Calculations on Mn2VGe (Fm-3m) with r2SCAN yield a largest atomic moment of 3.50 μB, a magnetisation of 1.03 T and a size of the spin polarisation at Fermi level of 48 %.